3C-silicon carbide (F-43m), (110) surface, 12.3 Å film, hydrogen-capped | SevenNet-0 (machine-learned potential) | surface energy referenced to the bulk and molecular H2: -0.223 J/m^2
R8 germanium, (11-20) surface, 16.0 Å film, hydrogen-capped | GGA-PBEsol | surface energy referenced to the bulk and molecular H2: 0.505 J/m^2
zinc-blende SiGe (F-43m), (110) surface, 7.9 Å film, hydrogen-capped | WC | surface energy referenced to the bulk and molecular H2: 0.277 J/m^2
hexagonal diamond Si (P63/mmc), (10-10) surface, 6.7 Å film, hydrogen-capped | GGA-PBEsol (remark: doubtful: it includes the strain energy of another functional's geometry) | surface energy referenced to the bulk and molecular H2: 0.172 J/m^2
hexagonal diamond Sn (P63/mmc), (0001) surface, 7.6 Å film, hydrogen-capped | vdW-DF-C09 | surface energy referenced to the bulk and molecular H2: 0.411 J/m^2
SnGe (F-43m), (110) surface, 10.8 Å film, hydrogen-capped | GGA-PBEsol | surface energy referenced to the bulk and molecular H2: 0.424 J/m^2